Calculated properties

DFT-PBE run on AuAg (R-3m), (10-10) surface, 5.1 Å film finished: density of states N(E) averaged over approximately EF ± 0.2 eV = 0.307 states/eV per atom
DFT-PBE run on NbTaC, (11-20)-oriented slab, thickness of about 9 Å, with substitution of the outermost Ta by W finished: density of states N(E) averaged over approximately EF ± 0.2 eV = 0.735 states/eV per atom
PW91 run on tetragonal NiCoSi4 (P4/mmm, tetragonal) finished: density of states N(E) averaged over approximately EF ± 0.2 eV = 0.180 states/eV per atom
DFT (LDA) run on orthorhombic PdPtSi2(010) (Pmc2_1, orthorhombic), 6.1-Å-thick slab finished: density of states N(E) averaged over approximately EF ± 0.2 eV = 0.476 states/eV per atom
DFT (LDA) run on TiMoSi4 (F222) finished: density of states N(E) averaged over approximately EF ± 0.2 eV = 0.359 states/eV per atom
WC run on Fe (iron), (110)-oriented slab, slab thickness of about 8 Å finished: density of states N(E) averaged over approximately EF ± 0.2 eV = 1.214 states/eV per atom, degree of spin polarisation around EF = 8.76 %, max. atomic spin moment ms = 2.539 Bohr magnetons
DFT-PBE run on orthorhombic WP2 (tungsten diphosphide) (Cmc2_1, orthorhombic), (010) slab, 22.3-Å-thick slab finished: density of states N(E) averaged over approximately EF ± 0.2 eV = 0.285 states/eV per atom
DFT (LDA) run on monoclinic SnTiSSe3 (Cm, monoclinic), atomically thin sheet, 1L finished: density of states N(E) averaged over approximately EF ± 0.2 eV = 0.198 states/eV per atom
DFT-PBEsol run on Fe2CoAu (Pmmm) finished: density of states N(E) averaged over approximately EF ± 0.2 eV = 0.744 states/eV per atom, average electron speed at the Fermi level = 3.249 10⁵ m/s, degree of spin polarisation around EF = -53.48 %, max. atomic spin moment ms = 2.613 Bohr magnetons
DFT-PBEsol run on monoclinic Pt3Se4Te2(100) (C2/m, monoclinic), 6.7-Å-thick slab (remark: doubtful) finished: density of states N(E) averaged over approximately EF ± 0.2 eV = 0.358 states/eV per atom
DFT-PBE run on orthorhombic VOTe(100) (Cmmm, orthorhombic), 6.4-Å-thick slab finished: density of states N(E) averaged over approximately EF ± 0.2 eV = 0.437 states/eV per atom, degree of spin polarisation around EF = 93.82 %, max. atomic spin moment ms = 1.232 Bohr magnetons
DFT (LDA) run on tetragonal FeMnTe2 (P-4m2, tetragonal), atomically thin sheet, layer count 2 finished: density of states N(E) averaged over approximately EF ± 0.2 eV = 0.522 states/eV per atom, degree of spin polarisation around EF = 49.83 %, max. atomic spin moment ms = 2.445 Bohr magnetons
DFT-PBE run on monoclinic AlMn2As(100) (P2_1, monoclinic), 9.4-Å-thick slab finished: density of states N(E) averaged over approximately EF ± 0.2 eV = 0.710 states/eV per atom, degree of spin polarisation around EF = 0.16 %, max. atomic spin moment ms = 2.748 Bohr magnetons
PBE+D3(BJ) run on tetragonal AuO2 (gold dioxide) (I4_1/amd, tetragonal) finished: density of states N(E) averaged over approximately EF ± 0.2 eV = 0.367 states/eV per atom
DFT-PBE run on TiNbAlC (P-3m1), (11-20) surface, 4.6 Å film finished: density of states N(E) averaged over approximately EF ± 0.2 eV = 0.727 states/eV per atom
DFT-PBE run on CoAl3, (111)-oriented slab, thickness of about 11 Å, with substitution of the outermost Al by In (remark: doubtful) finished: density of states N(E) averaged over approximately EF ± 0.2 eV = 0.474 states/eV per atom
vdW-DF-cx run on Si2CGe (R3m) finished: density of states N(E) averaged over approximately EF ± 0.2 eV = 0.239 states/eV per atom, average electron speed at the Fermi level = 8.233 10⁵ m/s
optB86b-vdW run on tetragonal CuO (cupric oxide) (P4_2/mmc, tetragonal) finished: density of states N(E) averaged over approximately EF ± 0.2 eV = 0.560 states/eV per atom, average electron speed at the Fermi level = 2.945 10⁵ m/s
DFT-PBE run on half-Heusler NiMnSb (F-43m) finished: density of states N(E) averaged over approximately EF ± 0.2 eV = 0.250 states/eV per atom, average electron speed at the Fermi level = 7.983 10⁵ m/s, degree of spin polarisation around EF = 94.44 %, max. atomic spin moment ms = 3.690 Bohr magnetons [measured: ordered moment 3.85 μB (half-Heusler, for Mn, spin moment only, XMCD sum rules)]
DFT-r2SCAN run on FeNi2 (P2/m), (001) surface, 12.1 Å film finished: density of states N(E) averaged over approximately EF ± 0.2 eV = 0.827 states/eV per atom, degree of spin polarisation around EF = -65.62 %, max. atomic spin moment ms = 3.122 Bohr magnetons
DFT-PBEsol run on AgAl5 (C2/m), (100) surface, 14.1 Å film (remark: doubtful) finished: density of states N(E) averaged over approximately EF ± 0.2 eV = 0.384 states/eV per atom
DFT-PBEsol run on hexagonal MoZrN2 (P-6m2, hexagonal) finished: density of states N(E) averaged over approximately EF ± 0.2 eV = 0.260 states/eV per atom, average electron speed at the Fermi level = 2.411 10⁵ m/s, VRH shear modulus G = 179.5 GPa, Hill-averaged Young's modulus = 449.4 GPa, elastic constant C11 = 519.8 GPa, elastic constant C12 = 174.6 GPa
DFT-r2SCAN run on orthorhombic TaYSi2(010) (Pmc2_1, orthorhombic), 15.9-Å-thick slab finished: density of states N(E) averaged over approximately EF ± 0.2 eV = 0.460 states/eV per atom
PBE+D3 run on monoclinic Ag2Li(001) (P2/m, monoclinic), 20.7-Å-thick slab finished: density of states N(E) averaged over approximately EF ± 0.2 eV = 0.285 states/eV per atom
DFT-r2SCAN run on tetragonal zirconium trialuminide(100), 4.0-Å-thick slab finished: density of states N(E) averaged over approximately EF ± 0.2 eV = 0.582 states/eV per atom
DFT-PBEsol run on orthorhombic NbTa2Si6(001) (C222, orthorhombic), 19.7-Å-thick slab finished: density of states N(E) averaged over approximately EF ± 0.2 eV = 0.557 states/eV per atom
DFT-PBEsol run on hcp hafnium(10-10), 13.7-Å-thick slab finished: density of states N(E) averaged over approximately EF ± 0.2 eV = 1.181 states/eV per atom
DFT-r2SCAN run on hexagonal Pt2Si3(0001) (P6_3/mmc, hexagonal), 12.1-Å-thick slab finished: density of states N(E) averaged over approximately EF ± 0.2 eV = 0.288 states/eV per atom
DFT-r2SCAN run on WTiSi2 (P-6m2), (010) surface, 4.5 Å film finished: density of states N(E) averaged over approximately EF ± 0.2 eV = 0.910 states/eV per atom
DFT-PBE run on trigonal CoAuAs2 (P-3m1, trigonal) finished: density of states N(E) averaged over approximately EF ± 0.2 eV = 0.717 states/eV per atom, average electron speed at the Fermi level = 3.939 10⁵ m/s, VRH shear modulus G = 11.91 GPa, Hill-averaged Young's modulus = 34.48 GPa, elastic constant C11 = 146.9 GPa, elastic constant C12 = 101.5 GPa
DFT-PBEsol run on rhombohedral TaSiC2 (R3m, rhombohedral) finished: density of states N(E) averaged over approximately EF ± 0.2 eV = 0.385 states/eV per atom, average electron speed at the Fermi level = 3.735 10⁵ m/s
DFT (LDA) run on tetragonal MnCaSi(100) (P4/nmm, tetragonal), 9.7-Å-thick slab finished: density of states N(E) averaged over approximately EF ± 0.2 eV = 0.799 states/eV per atom, degree of spin polarisation around EF = 4.04 %, max. atomic spin moment ms = 2.119 Bohr magnetons